hexagonal ClGa₂Sb (P6̄m2) by PET-MAD-S 1.6 (machine-learned potential) (remark: doubtful: it includes the strain energy of another functional's geometry) → formation energy from the elements -0.22 eV per atom